Calculated properties

| Crystal | Space group | Case | Theory | Remark | Result |
|---|---|---|---|---|---|
| α-Al₂O₃ | - | gallium–vacancy defect pair (Ga_Al–v_O), net spin 0 μB at charge +2 and 1 μB at charge +1, in a metastable form at charge +2 | HSE06 hybrid DFT | one charge is never the lowest (negative U); such values missed their lab check | energy released on relaxing charge state +2 from the equilibrium geometry of charge state +1 to its own 1.58 eV; Huang–Rhys factor in charge state +2, starting from the geometry of charge state +1 36; effective phonon energy at charge +2, +2/+1 configuration coordinate 36 meV; energy released on relaxing charge state +1 from the equilibrium geometry of charge state +2 to its own 1.58 eV; Huang–Rhys factor in charge state +1, starting from the geometry of charge state +2 37; effective phonon energy at charge +1, +2/+1 configuration coordinate 36 meV |
| 4H-SiC | - | carbon–fluorine defect pair (C_Si–F_C), on the hexagonal site of Si and the quasi-cubic site of C, net spin 1 μB at charge 0 and 0 μB at charge -1 | r2SCAN meta-GGA | such values missed their lab check | energy released on relaxing charge state 0 from the equilibrium geometry of charge state -1 to its own 0.62 eV; Huang–Rhys factor in charge state 0, starting from the geometry of charge state -1 9.6; effective phonon energy at charge 0, 0/-1 configuration coordinate 59 meV; energy released on relaxing charge state -1 from the equilibrium geometry of charge state 0 to its own 0.34 eV; Huang–Rhys factor in charge state -1, starting from the geometry of charge state 0 6.3; effective phonon energy at charge -1, 0/-1 configuration coordinate 46 meV |
| monoclinic ZrO₂ | - | arsenic dopant on a zirconium site (As_Zr), net spin 1 μB at charge -2 and 0 μB at charge -3 | DD-r²SCAN | one charge is never the lowest (negative U); the same atoms are lower as another defect; a lower electronic state was found; such values missed their lab check | energy released on relaxing charge state -2 from the equilibrium geometry of charge state -3 to its own 1.20 eV; Huang–Rhys factor in charge state -2, starting from the geometry of charge state -3 37; effective phonon energy at charge -2, -2/-3 configuration coordinate 28 meV; energy released on relaxing charge state -3 from the equilibrium geometry of charge state -2 to its own 1.11 eV; Huang–Rhys factor in charge state -3, starting from the geometry of charge state -2 30; effective phonon energy at charge -3, -2/-3 configuration coordinate 31 meV |
| β-Ga₂O₃ | - | antimony dopant on a gallium site (Sb_Ga), on the Ga site with 6 O neighbours at a mean 2.00 Å, net spin 1 μB at charge +1 and 0 μB at charge 0 | r2SCAN meta-GGA | one charge is never the lowest (negative U); from an extrapolated curve; such values missed their lab check | energy released on relaxing charge state 0 from the equilibrium geometry of charge state +1 to its own 0.87 eV; Huang–Rhys factor in charge state 0, starting from the geometry of charge state +1 18 |
| baddeleyite-type HfO₂ | - | silicon–silicon defect pair (Si_Hf–Si_Hf), net spin 1 μB at charge -1 and 0 μB at charge -2 | HISS | one charge is never the lowest (negative U); such values missed their lab check | energy released on relaxing charge state -1 from the equilibrium geometry of charge state -2 to its own 1.42 eV; Huang–Rhys factor in charge state -1, starting from the geometry of charge state -2 29; effective phonon energy at charge -1, -1/-2 configuration coordinate 45 meV; energy released on relaxing charge state -2 from the equilibrium geometry of charge state -1 to its own 1.28 eV; Huang–Rhys factor in charge state -2, starting from the geometry of charge state -1 27; effective phonon energy at charge -2, -1/-2 configuration coordinate 41 meV |
| ordered Hf₀.₅Zr₀.₅O₂ | Pc | tantalum–hydrogen defect pair (Ta_Hf–Hᵢ), net spin 0 μB at charge 0 and 1 μB at charge -1, in a metastable form at charge -1 | HSE06 hybrid DFT | such values missed their lab check | energy released on relaxing charge state 0 from the equilibrium geometry of charge state -1 to its own 0.88 eV; Huang–Rhys factor in charge state 0, starting from the geometry of charge state -1 16; effective phonon energy at charge 0, 0/-1 configuration coordinate 48 meV; energy released on relaxing charge state -1 from the equilibrium geometry of charge state 0 to its own 0.83 eV; Huang–Rhys factor in charge state -1, starting from the geometry of charge state 0 15; effective phonon energy at charge -1, 0/-1 configuration coordinate 46 meV |